Ca2LaAg9 (R-3m) by DFT-r2SCAN → reflectance at 450 nm 59 %, reflectance at 550 nm 74 %, reflectance at 633 nm 76 %, reflectance at 650 nm 76 %
Zn$_5$Ga$_6$ (C2/m, No. 12) by DFT-r2SCAN → reflectance at 450 nm 80 %, reflectance at 550 nm 79 %, reflectance at 633 nm 77 %, reflectance at 650 nm 77 %